Calculated properties

[LAK] SnSiGe2 [R3m, No. 160], (11-20) surface, 8.4 Å thick hydrogen-passivated film: ionization potential = 4.8 eV
[DFT (PBEsol)] 4H-SiC [P63mc], (10-10) surface, 5.4 Å film, hydrogen-capped: ionization potential = 5.0 eV
[rev-vdW-DF2] CdI2-type germanium diiodide [P-3m1, No. 164], two-dimensional (2D) nanosheet, N = 3 layers: ionization potential = 5.9 eV
[HSE06@PBE] Pb5S4Se [Immm, No. 71], (010) surface, 5.9 Å thick film: ionization potential = 4.6 eV
[HSEsol] MoAsBr, two-dimensional (2D) nanosheet (remark: doubtful): ionization potential = 6.5 eV
[PBE+D3] InGaSeTe [P3m1, No. 156], two-dimensional (2D) nanosheet, 1 monolayer (remark: doubtful): ionization potential = 5.1 eV
[PBE+D3(BJ)] MnBi2Se2Te2 [R3m, No. 160], two-dimensional (2D) nanosheet, N = 2 layers (remark: doubtful): ionization potential = 4.1 eV
[DFT (PBE)] yttrium tantalate (YTaO4) [I-4m2, No. 119], (100) surface, 8.0 Å thick film: ionization potential = 6.6 eV
[DFT (PBE)] InGaAlAs3, film, in (010) orientation,, film thickness ca. 10 Å, Miller indices {100} referred to the underlying tetragonal lattice: ionization potential = 5.0 eV
[r2SCAN+D4] wurtzite aluminum nitride, (11-20) surface, 7.8 Å thick film: ionization potential = 5.8 eV; vs experiment: AlN (P63mc): ionisation energy 9.5 eV (air-exposed epitaxial film, unchanged after sputter and anneal, synchrotron ARUPS)
[DFT (PBE)] calcium selenite (CaSeO3) [Pnma, No. 62], (110) surface, 7.8 Å thick film: ionization potential = 6.1 eV
[DFT (PBEsol)] indium monotelluride (InTe), point defect Vac_Te^{0} in a sheet, calculated in a cell of 36 atoms: ionization potential = 5.3 eV
[DFT (PBEsol)] scheelite-type silver perrhenate, (001) surface, 5.7 Å thick film: ionization potential = 7.0 eV
[DFT (PBEsol)] KTiPBr [R3m, No. 160], (11-20) surface, 3.8 Å thick film: ionization potential = 3.1 eV
[PBE+D3] gallium(II) sulfide (GaS) [P63mc, No. 186], two-dimensional (2D) nanosheet, 1 monolayer: ionization potential = 6.3 eV; vs experiment: GaS (P63/mmc): ionisation energy 6.5 eV
[DFT (PBE)] rock-salt barium monoxide, (110) surface, 9.8 Å thick film: ionization potential = 2.6 eV; vs experiment: BaO (Fm-3m): ionisation energy 5 eV (photoemission threshold)